First-principles data

With HSE06 on r2SCAN geometries, we obtain for LiNbO3 (LN) in R3c (LiNbO3-type phase, compressed in the [2-1-10] direction under uniaxial stress conditions) (remark: not checked against measurements) an estimated ideal compressive strength σc (stress at the r2SCAN peak strain) of 21.5 GPa.
Calculations on SiMe2(NMe2)2 adsorbed on bare Ru(0001) (molecular adsorbate, areal density 0.99 nm⁻²) with r2SCAN+rVV10 yield a shortest N_ads–Ru_surf bond distance of 2.31 Å, a largest Si-N bond length change upon adsorption of 0.073 Å, a largest C-N bond length change upon adsorption of 0.040 Å and a largest Si-C bond length change upon adsorption of -0.017 Å.
Calculations on a freestanding 1.12-nm-thick (100)-oriented thin film of PtSi (platinum silicide) in Pnma (16-atomic-layer slab, both surfaces Si-terminated, unrelaxed spacing of 0.96 Å to the subsurface Pt layer, T = 300 K, transport along [010]) with RPBE on rescaled r2SCAN geometries (remark: not checked against measurements) yield a width-normalized ballistic conductance at ΔEF = -0.2 eV of 6.54 G₀/nm, a width-normalized ballistic conductance at ΔEF = -0.1 eV of 6.22 G₀/nm, a width-normalized ballistic conductance at ΔEF = +0.1 eV of 5.75 G₀/nm and a width-normalized ballistic conductance at ΔEF = +0.2 eV of 5.37 G₀/nm.
Calculations on an O atom (bonded to 1 Ga and 2 Zn; 1.67 Å from the defect) at interstitial H (charge -1; as a hydroxyl; nearest metals Zn at 2.4 Å, In at 2.6 Å, Zn at 2.6 Å, In at 2.7 Å and Zn at 2.9 Å) in amorphous In-Ga-Zn-O (In:Ga:Zn = 5:1:3) with DFT-r2SCAN (remark: not checked against measurements; a learned potential made the glass; it may ionize in a larger cell; metals trap two of the electrons, and in HSE06 such forms are almost never as stable as charge +1; includes a lasting rearrangement of the glass; without the cell's charged background, about 0.2 eV higher per unit of positive charge; with the core hole its sign may differ) yield an initial-state O 1s binding energy relative to the average for oxygen in the defect-free film of 0.10 eV and an initial-state O 1s core-level binding energy shift relative to the same atom in the defect-free structure of 0.23 eV.
Calculations on gaseous AlH(AsH3) (name: (arsine)hydridoaluminium) with ωB97M-V//ωB97X-D3(BJ) yield an Al 3s character of the orbital vacated on vertical ionization of 41 %, an Al 3p character of the orbital vacated on vertical ionization of 32 %, a H 1s character of the orbital vacated on vertical ionization of 21 % and an RMS radius of the orbital vacated by vertical ionization of 1.9 Å.
Calculations on the elementary step N(CH3)2* + * → CH3NCH2* + H* on TaSi2(10-12) with Si termination with optB88-vdW//rev-vdW-DF2 (remark: the same calculation in rev-vdW-DF2 missed its lab check) yield an Ea from the adsorbed reactant of 1.57 eV.
With PBE0-D3(BJ), we obtain for the gas-phase reaction MoHBr4 → MoBr3 + HBr an absolute value of the TS imaginary frequency of 549 1/cm, a d(Mo-H) of the breaking bond in the transition state of 2.122 Å, a d(Mo-Br) of the breaking bond in the transition state of 2.700 Å and a dTS(Br-H), forming bond of 1.507 Å.
With RPBE//rev-vdW-DF2, we obtain for CH2CO* → CH2C* + O* on Cu(111) (remark: not checked against measurements) a ΔrE for separately adsorbed species of 0.95 eV.